DFT results

ScAg deposited on Si(111) by r2SCAN with HSE06 band edges (remark: this method failed its lab check) => Schottky barrier Φ<sub>n</sub> 0.20 eV, Schottky barrier Φ<sub>p</sub> 0.91 eV
amorphous Pr0.6Sc0.4O1.5 on 4H-SiC by r2SCAN with hybrid band edges (remark: a learned potential made the glass; this method failed a lab check: barrier for electrons; 4f levels left out) => conduction-edge offset (insulator minus the semiconductor) 0.235 eV
hexagonal Mg(10-10) deposited on monoclinic Bi<sub>2</sub>In<sub>4</sub>S<sub>9</sub>(101) by r2SCAN+rVV10 with HSE06 band edges (remark: this method failed a lab check: a barrier's change between two metals on one substrate) => Schottky barrier Φ<sub>n</sub> -0.21 eV, Schottky barrier Φ<sub>p</sub> 2.51 eV
ZrN on SiGe(110) by r2SCAN with HSE06 band edges (remark: this method failed its lab check) => Schottky barrier Φ<sub>n</sub> 0.71 eV, Schottky barrier Φ<sub>p</sub> 0.32 eV
hexagonal Zn(0001) deposited on delafossite CuCrO<sub>2</sub>(11-20) by r2SCAN+rVV10 with HSE06 band edges (remark: this method failed a lab check: a barrier's change between two metals on one substrate) => Schottky barrier Φ<sub>n</sub> 1.77 eV, Schottky barrier Φ<sub>p</sub> 1.49 eV
cubic ZrB<sub>12</sub>(110) deposited on brownmillerite-type Ca<sub>2</sub>Al<sub>2</sub>O<sub>5</sub>(010) by r2SCAN+rVV10 with HSE06 band edges (remark: this method failed a lab check: a barrier's change between two metals on one substrate) => Schottky barrier Φ<sub>n</sub> 1.56 eV, Schottky barrier Φ<sub>p</sub> 3.72 eV
tetragonal Zr<sub>5</sub>Te<sub>4</sub>(110) deposited on hexagonal AlN(10-10) by r2SCAN+rVV10 with HSE06 band edges (remark: this method failed a lab check: a barrier's change between two metals on one substrate) => Schottky barrier Φ<sub>n</sub> 2.58 eV, Schottky barrier Φ<sub>p</sub> 3.06 eV
PdTe deposited on ZnS(110) by r2SCAN with HSE06 band edges (remark: this method failed its lab check) => Schottky barrier Φ<sub>n</sub> 2.03 eV, Schottky barrier Φ<sub>p</sub> 1.33 eV
Fm-3m Cu(100) on C2/c CaGa4O7(110) by r2SCAN+rVV10 with HSE06 band edges (remark: this method failed a lab check: a barrier's change between two metals on one substrate) => Schottky barrier Φ<sub>n</sub> 1.40 eV, Schottky barrier Φ<sub>p</sub> 3.08 eV
a-Ta<sub>0.9</sub>Al<sub>0.1</sub>O<sub>2.06</sub>N<sub>0.23</sub>/4H-SiC by r2SCAN with hybrid band edges (remark: a learned potential made the glass; this method failed a lab check: barrier for electrons) => conduction-edge offset (insulator minus the semiconductor) 0.055 eV
Gd5Si3 on Si(001), with segregated Al by r2SCAN with HSE06 band edges (remark: this method failed its lab check; 4f levels left out) => Schottky barrier Φ<sub>n</sub> 0.19 eV, Schottky barrier Φ<sub>p</sub> 0.93 eV
Nb3Au on ZnTe(110) by r2SCAN with HSE06 band edges (remark: this method failed its lab check) => Schottky barrier Φ<sub>n</sub> 0.95 eV, Schottky barrier Φ<sub>p</sub> 1.01 eV
RuB2 on c-BN(001) by r2SCAN with HSE06 band edges (remark: this method failed its lab check) => Schottky barrier Φ<sub>n</sub> 3.29 eV, Schottky barrier Φ<sub>p</sub> 2.49 eV
ZrW<sub>2</sub> deposited on AlGaN<sub>2</sub>(0001) by r2SCAN with HSE06 band edges (remark: this method failed its lab check) => Schottky barrier Φ<sub>n</sub> 0.90 eV, Schottky barrier Φ<sub>p</sub> 3.28 eV
a-Ti<sub>0.9</sub>Al<sub>0.1</sub>O<sub>1.95</sub>/Ge by r2SCAN with hybrid band edges (remark: a learned potential made the glass; this method failed its lab check) => conduction-edge offset (insulator minus the semiconductor) 1.096 eV, valence-edge offset (barrier for holes from the semiconductor into the insulator) 3.04 eV
bismite-structured Bi<sub>2</sub>O<sub>3</sub>(−101)–Ru(0001) interface by r2SCAN+rVV10 with HSE06 band edges => Schottky barrier Φ<sub>n</sub> 1.27 eV